Calculated properties

PET-MAD-S 1.6+D3(BJ) (machine-learned potential) gives In3Ga2AlP6 (space group Cm, no. 8) a lowest ω_opt(Γ) (< 0 if imaginary) of 60.93 1/cm.

MACE-MPA-0 (machine-learned potential) gives Ge2ZrTiO6 (space group R3m) a lowest ω_opt(Γ) (< 0 if imaginary) of 77.25 1/cm.

PET-OMat-S (machine-learned potential) predicts that CuCoAl2 (space group P4/mmm) has a lowest ω_opt(Γ) (< 0 if imaginary) of 148.6 1/cm.

EAM (force field) predicts that hcp aluminum (+3% [1-100]/[11-20] shear strain) has a lowest ω_opt(Γ) (< 0 if imaginary) of 126.5 1/cm.

MACE-MPA-0 (machine-learned potential) predicts that In3AlO6 (space group R3, no. 146) ((0001)-plane biaxial strain: -3.6%, cell clamped out of plane) has a lowest ω_opt(Γ) (< 0 if imaginary) of 137.4 1/cm.

DFT (PBEsol) gives AuCu I (+1% (001) biaxial strain) a lowest ω_opt(Γ) (< 0 if imaginary) of 148.1 1/cm.

MACE-MPA-0 (machine-learned potential) predicts that K2VNbO6 (space group Pm, no. 6) (remark: doubtful) has a lowest ω_opt(Γ) (< 0 if imaginary) of -273.1 1/cm.

DFT-LDA gives MgCdTe2 (space group P4/mmm, no. 123) (uniaxial [001] strain of -0.5%) a lowest ω_opt(Γ) (< 0 if imaginary) of 28.76 1/cm.

WC predicts that NbTeF2 (space group P4/mmm, no. 123) has a lowest ω_opt(Γ) (< 0 if imaginary) of 71.15 1/cm.

DFT (PBE) predicts that SnPb2S3 (space group Immm) has a lowest ω_opt(Γ) (< 0 if imaginary) of -75.79 1/cm.

PET-OMat-S (machine-learned potential) predicts that Zn3Se2 (space group P4mm, no. 99) has a lowest ω_opt(Γ) (< 0 if imaginary) of 18.70 1/cm.

PET-OMat-S (machine-learned potential) gives SnSi5 (space group I-4m2, no. 119) a lowest ω_opt(Γ) (< 0 if imaginary) of 86.86 1/cm.

SevenNet-l3i5 (machine-learned potential) predicts that HgZnSeTe (space group R3m) has a lowest ω_opt(Γ) (< 0 if imaginary) of 29.74 1/cm.

PET-OMAD-S (machine-learned potential) predicts that YInN2 (space group P4/mmm, no. 123) has a lowest ω_opt(Γ) (< 0 if imaginary) of 118.5 1/cm.

r2SCAN meta-GGA predicts that rutile TiO2 (space group P42/mnm) (-3% biaxial strain in the (100) plane) has a lowest ω_opt(Γ) (< 0 if imaginary) of 115.9 1/cm.

PET-OMAD-S (machine-learned potential) predicts that atokite (Pd3Sn) has a lowest ω_opt(Γ) (< 0 if imaginary) of 114.0 1/cm.

PBE+D3(BJ) predicts that SiSSe (space group P3m1, no. 156) (+2.25% [1-100]/[0001] shear strain) has a lowest ω_opt(Γ) (< 0 if imaginary) of 177.3 1/cm, an orientationally averaged electronic relative permittivity εr,∞ of 8.597 and a static refractive index n(0) averaged over directions of 2.932.

AM05 predicts that PtPdGa2 (space group P4/mmm, no. 123) has a lowest ω_opt(Γ) (< 0 if imaginary) of 58.28 1/cm.

rigid-ion Morse (force field) gives BaCaTi2O6 (space group Fm-3m, no. 225) (+2% (110) biaxial strain) a lowest ω_opt(Γ) (< 0 if imaginary) of 50.30 1/cm.

PET-MAD-S 1.6 (machine-learned potential) gives Zr4GeBi7 (space group Pm, no. 6) a lowest ω_opt(Γ) (< 0 if imaginary) of 45.24 1/cm.

CHGNet 0.3.0 (machine-learned potential) gives Ca2ScVO6 (space group P2_1/c, no. 14) a lowest ω_opt(Γ) (< 0 if imaginary) of -304.5 1/cm.

PBE+D3(BJ) predicts that 1T-titanium diselenide (+1.5% (0001) biaxial strain) has a lowest ω_opt(Γ) (< 0 if imaginary) of 139.9 1/cm.

PET-MAD-S 1.6 (machine-learned potential) gives fluorite-type platinum dialuminide a lowest ω_opt(Γ) (< 0 if imaginary) of 231.7 1/cm.

DFT (PBE) gives 4H-germanium (+0.75% (0001) biaxial strain) a lowest ω_opt(Γ) (< 0 if imaginary) of 46.96 1/cm.

DFT (PBE) predicts that NaAgO (space group P-42m, no. 111) has a lowest ω_opt(Γ) (< 0 if imaginary) of 23.10 1/cm.

PET-OMat-S (machine-learned potential) predicts that γ-ZrH (space group P42/mmc) (at 12 GPa) has a lowest ω_opt(Γ) (< 0 if imaginary) of 170.1 1/cm.

Stillinger-Weber (force field) gives an isolated sheet of WSTe (in-plane εxx = εyy = +0.5%) a lowest ω_opt(Γ) (< 0 if imaginary) of 140.6 1/cm.

r2SCAN meta-GGA gives beta-platinum dioxide (-2.4% (001) biaxial strain) a lowest ω_opt(Γ) (< 0 if imaginary) of 181.8 1/cm.

MACE-MPA-0 (machine-learned potential) predicts that half-Heusler ZrCoBi (-1.5% [001] uniaxial strain, lateral dimensions fixed) has a lowest ω_opt(Γ) (< 0 if imaginary) of 184.9 1/cm.

DFT (PBEsol) gives AgCuAl (space group Imm2, no. 44) a lowest ω_opt(Γ) (< 0 if imaginary) of 142.5 1/cm.

PET-OMat-S (machine-learned potential) gives Co2RuSi6 (space group P-3m1, no. 164) a lowest ω_opt(Γ) (< 0 if imaginary) of 104.0 1/cm.

PET-OMAD-S (machine-learned potential) predicts that Ge4S3Te (space group R-3m, no. 166) has a lowest ω_opt(Γ) (< 0 if imaginary) of -93.61 1/cm.